Simulation summary

At the PBEsol+SOC level, Pb substituting for Fe in K2TlFeO4 in I-4 (1 in 4) (remark: not the ground state) shows a total spin moment per cell of 13.99 Bohr magnetons, a maximum atom-resolved spin moment of 3.726 Bohr magnetons and a largest orbital moment magnitude on any atom of 0.014 Bohr magnetons.
At the PET-MAD-S 1.6 (machine-learned potential) level, neutral antisite Ge on the Ti sublattice (GeTi) in TiRuGe in Pnma, No. 62 (24-atom host supercell, chemical potentials taken from the elemental phases) shows a formation energy of 2.45 eV.
At the DFT-r2SCAN level, a neutral interstitial H atom (Hᵢ) in Cd₇HgSe₇Te in P3m1, No. 156 (48 atoms/cell) shows a maximum host-atom displacement of 0.252 Å.
At the rVV10 level, TaSn₂S₃Se₃ in P3m1, No. 156 shows a C33 of 39.53 GPa, a C44 of 10.26 GPa and a νH of 0.265.
At the DFT-r2SCAN level, a Ni substitutional on Zn (NiZn) in zincblende zinc sulfide (site fraction 1/16) (remark: doubtful: the run may have ended in a false, metastable or unconverged electronic or spin state) shows a substitution energy E_sub of 1.88 eV.
According to DFT-r2SCAN, Pd₆CuAl₂ in Fmmm, No. 69 has an a-axis length of 4.073 Å, a unit cell dimension b of 10.23 Å, a unit-cell parameter c of 12.20 Å, a density of 9.886 g cm⁻³, a mean nearest-neighbor separation of 2.543 Å and a minimum interatomic distance of 2.520 Å.
According to DFT-HSE06, a (100) slab of LuAu₃ (with a thickness of about 7 Å) has a work function Φ of 4.10 eV.
According to optB86b-vdW, CdGaNO in Pca2₁, No. 29 (remark: doubtful: it includes the strain energy of another functional's geometry) has a ΔHf of -0.89 eV per atom.
At the DFT-r2SCAN level, a neutral vacant Au site (VAu) (site 3 of 3) in Au₅Ag₆Cu in Immm, No. 71 (36-atom host supercell, chemical potentials taken from the elemental phases) shows a formation energy of 1.08 eV.
At the vdW-DF3-opt1 level, the RbCl₂F (110) surface in P4/mmm, No. 123 (thickness t = 16.8 Å) shows a theoretical Eg (direct) of 2.546 eV.
At the DFT-HSE06 level, a neutral Sc-on-In antisite in ScIr2In in Fm-3m (32-atom cell, from the pure elements) (remark: doubtful: it includes the strain energy of another functional's geometry) shows a formation energy of -1.61 eV.
At the DFT-r2SCAN level, Ir substituting for Co in Heusler MnCo2Si in Fm-3m (1 in 16) shows a substitution energy E_sub of -0.13 eV.